Calculated properties

* MnS2 (space group P-3m1): rev-vdW-DF2 orbital moment of the most magnetic element 0.001 μ_B
* Fe2Co (space group P-3m1, trigonal), -2.4% biaxial strain parallel to (0001): WC orbital moment of the most magnetic element 0.061 μ_B
* ZrTa2Fe3 (space group P4/mmm, tetragonal): DFT-PBEsol orbital moment of the most magnetic element 0.022 μ_B, ν (Hill average) 0.357, speed of sound (longitudinal, polycrystalline) 4.971 km/s, vt (polycrystal) 2.343 km/s, Debye characteristic temperature from elastic data 323.0 K
* Co3Al4 (space group I4/mmm), +0.75% biaxial strain in the (001) plane: DFT-r2SCAN (remark: doubtful) orbital moment of the most magnetic element 0.043 μ_B, strain energy per atom 0.863 meV/atom, half-trace of the in-plane stress tensor (compression negative) 1.540 GPa
* CrIr3 (space group P63/mmc): DFT-r2SCAN (remark: doubtful) orbital moment of the most magnetic element 0.071 μ_B
* BaCo2Si (space group P6_3/mmc, hexagonal): DFT-r2SCAN (remark: doubtful) orbital moment of the most magnetic element 0.056 μ_B
* Mn5In2Al (space group I4/mmm, tetragonal): rVV10 orbital moment of the most magnetic element 0.031 μ_B, ν (Hill average) 0.287, speed of sound (longitudinal, polycrystalline) 5.190 km/s, vt (polycrystal) 2.837 km/s, Debye characteristic temperature from elastic data 385.1 K
* MnCu2B4 (space group Immm, orthorhombic): r²SCAN+rVV10 (remark: doubtful) orbital moment of the most magnetic element -0.010 μ_B
* CrMn2Co (space group Fm-3m, cubic): DFT (LDA) (remark: doubtful) orbital moment of the most magnetic element 0.018 μ_B
* CoV (space group Pm-3m, cubic): DFT-PBEsol orbital moment of the most magnetic element 0.037 μ_B
* Ti2Co3Al (space group P4/mmm, tetragonal): DFT-PBEsol orbital moment of the most magnetic element 0.021 μ_B, ν (Hill average) 0.312, speed of sound (longitudinal, polycrystalline) 6.473 km/s, vt (polycrystal) 3.383 km/s, Debye characteristic temperature from elastic data 488.5 K
* Ru2FeAl (space group Fm-3m, cubic), +0.8% biaxial strain parallel to (110): DFT-PBEsol (remark: not the ground state) orbital moment of the most magnetic element 0.077 μ_B, strain energy per atom 2.274 meV/atom, half-trace of the in-plane stress tensor (compression negative) 3.626 GPa
* Mn3Sn (space group Fm-3m, cubic): rVV10 (remark: not the ground state; doubtful) orbital moment of the most magnetic element 0.023 μ_B
* Mn2FeAs (space group F-43m), +2% biaxial strain in the (110) plane: DFT-PBEsol (remark: doubtful) orbital moment of the most magnetic element 0.015 μ_B, strain energy per atom 9.814 meV/atom, half-trace of the in-plane stress tensor (compression negative) 6.756 GPa
* D03-ordered triiron aluminide, -1.2% [111] uniaxial strain: DFT-r2SCAN (remark: doubtful) orbital moment of the most magnetic element 0.059 μ_B, strain energy per atom 0.880 meV/atom, σ (uniaxial, tension positive) -2.253 GPa
* MoMnIrGe (space group F-43m, cubic), -1% [001] uniaxial strain: DFT-PBEsol (remark: doubtful) orbital moment of the most magnetic element 0.057 μ_B, strain energy per atom 0.945 meV/atom, σ (uniaxial, tension positive) -2.146 GPa